r2SCAN predicts that Y₄ZrN₅ (I4/m, No. 87) has an Y root mean square displacement (1D RMSD) at 0 K of 0.033 Å, a Zr root mean square displacement (1D RMSD) at 0 K of 0.035 Å and a N root mean square displacement (1D RMSD) at 0 K of 0.055 Å.

r2SCAN+U predicts that Mn₃Ga₂O₈ (C2/m, No. 12) (absolute temperature 300 K) has a median MFP of heat-carrying phonons of 71 nm, a κ-weighted median phonon speed of 3.7 km/s and a median lifetime of heat-carrying phonons of 16 ps.

r2SCAN with spin–orbit coupling predicts that holes in Ba₂SrF₆ (Immm, No. 71) (remark: The holes are so heavy that they may hop rather than move in bands, which the calculation assumes) has a Seebeck coefficient at 600 K and a carrier concentration of 1e+18 cm⁻³ of 875 μV/K, a Seebeck coefficient at 600 K and a carrier concentration of 1e+19 cm⁻³ of 677 μV/K, a Seebeck coefficient at 600 K and a carrier concentration of 1e+20 cm⁻³ of 479 μV/K and a Seebeck coefficient at 600 K and a carrier concentration of 1e+21 cm⁻³ of 281 μV/K.

r2SCAN with spin–orbit coupling predicts that holes in Au₂SeS (Cm, No. 8) (remark: The undoped crystal's own electrons and holes change the coefficient by 10 μV/K or more up to 10¹⁸ per cm³ at 300 K, up to 10¹⁹ at 600 K and up to 10²⁰ at 900 K, and the second set's often at heavier doping and lower temperature too. Those values, of which some even have their sign reversed, hang on the gap, and on giving electrons and holes the same relaxation time. r2SCAN usually makes a gap too narrow. HSE06 gives these bands a gap of 0.55 eV) has a Seebeck coefficient at 900 K and a carrier concentration of 1e+18 cm⁻³ of -89 μV/K, a Seebeck coefficient at 900 K and a carrier concentration of 1e+19 cm⁻³ of -52 μV/K, a Seebeck coefficient at 900 K and a carrier concentration of 1e+20 cm⁻³ of 190 μV/K and a Seebeck coefficient at 900 K and a carrier concentration of 1e+21 cm⁻³ of 120 μV/K.

r2SCAN gives high-temperature clinoenstatite (MgSiO3) (C2/c) a frequency of the strongest IR mode of 939 cm-1, a highest infrared intensity among the vibrational modes of 516 km/mol, an infrared intensity sum of 3393 km/mol and a max. polar LO freq. of 1147 cm-1.

r2SCAN with spin–orbit coupling gives electron transport in Y₂CH₂ (P3̄m1, No. 164) (remark: The undoped crystal's own electrons and holes change the coefficient by 10 μV/K or more up to 10²¹ per cm³ at 300 K, up to 10²¹ at 600 K and up to 10²¹ at 900 K, and the second set's often at heavier doping and lower temperature too. Those values hang on the overlap, and on giving electrons and holes the same relaxation time. r2SCAN can close a real gap. HSE06 gives these bands no gap) a maximum PF/τ at 300 K of 5.5 ×10¹⁰ W/(m K² s), a maximum PF/τ at 600 K of 19 ×10¹⁰ W/(m K² s) and a maximum PF/τ at 900 K of 33 ×10¹⁰ W/(m K² s).

r2SCAN predicts that α-WB (I41/amd) has a W root mean square displacement (1D RMSD) at 298 K of 0.044 Å and a B root mean square displacement (1D RMSD) at 298 K of 0.062 Å.

r2SCAN+rVV10 and r2SCAN predicts that Cs4SrSn3Se9 (R3) (remark: signs depend on the cell's orientation) has a piezoelectric stress coefficient e11 of -0.05 C/m2, a piezoelectric stress coefficient e14 of -0.03 C/m2, a piezoelectric stress coefficient e15 of 0.02 C/m2, a piezoelectric stress coefficient e22 of 0.05 C/m2, a piezoelectric stress coefficient e31 of 0.07 C/m2 and a piezoelectric stress coefficient e33 of 0.10 C/m2.